First-principles data

When ScBi₃O₄Se₂ (space group Amm2, No. 38) is calculated with MACE-MPA-0 (machine-learned potential), the highest zone-centre vibration of the computed cell is 539.5 cm⁻¹.